Computed values

r²SCAN run on LaAl2C2 in P-3m1, trigonal finished: CIE L* = 61, color coordinate a* = -3, colour coordinate b* = -3, chroma (C*ab) = 4
r²SCAN run on ScPt2Sn in Cmcm, orthorhombic finished: CIE L* = 76, color coordinate a* = -3, colour coordinate b* = 5, chroma (C*ab) = 6
r²SCAN run on V6Ga2C in I4/mmm, tetragonal finished: CIE L* = 77, color coordinate a* = 2, colour coordinate b* = 1, chroma (C*ab) = 2
r²SCAN run on CaCu2GeSi in I4mm, tetragonal finished: CIE L* = 67, color coordinate a* = 3, colour coordinate b* = -5, chroma (C*ab) = 6
r²SCAN run on Ho2Ti3Si4 in P4_12_12, tetragonal finished: CIE L* = 74, color coordinate a* = -1, colour coordinate b* = 3, chroma (C*ab) = 3
r2SCAN+rVV10 run on Y4AsTe3 in I4/mmm finished: CIE L* = 45, color coordinate a* = 4, colour coordinate b* = -14, chroma (C*ab) = 15
r²SCAN run on MgZr4Pd5 in P4/mmm, tetragonal finished: CIE L* = 78, color coordinate a* = 6, colour coordinate b* = 24, chroma (C*ab) = 25
r²SCAN run on TiAsTe in Immm, orthorhombic finished: CIE L* = 75, color coordinate a* = 2, colour coordinate b* = -3, chroma (C*ab) = 4
r²SCAN run on Ti2Fe3Sn in P6_3/mmc, hexagonal finished: CIE L* = 79, color coordinate a* = 2, colour coordinate b* = 2, chroma (C*ab) = 2
r²SCAN run on Au3AlSn2 in Pm, monoclinic finished: CIE L* = 91, color coordinate a* = 0.00, colour coordinate b* = 2, chroma (C*ab) = 2
r2SCAN+rVV10 run on Y6BiSb2Te3 in C2/m, monoclinic finished: CIE L* = 62, color coordinate a* = -3, colour coordinate b* = -5, chroma (C*ab) = 6
r²SCAN run on Y2FeCoSi2 in P-4m2, tetragonal finished: CIE L* = 71, color coordinate a* = 3, colour coordinate b* = 7, chroma (C*ab) = 7
r²SCAN run on Sc3CuSi3 in C2/m, monoclinic finished: CIE L* = 75, color coordinate a* = -1, colour coordinate b* = 0.00, chroma (C*ab) = 1
r²SCAN run on Na2Cu2ZrSe4 in C2/m, monoclinic finished: CIE L* = 64, color coordinate a* = 2, colour coordinate b* = 9, chroma (C*ab) = 9
r²SCAN run on DyCo2Si2 in I4/mmm, tetragonal finished: CIE L* = 71, color coordinate a* = 5, colour coordinate b* = 2, chroma (C*ab) = 6
r²SCAN run on Au3Zn8 in C2/m, monoclinic finished: CIE L* = 91, color coordinate a* = -1, colour coordinate b* = 3, chroma (C*ab) = 3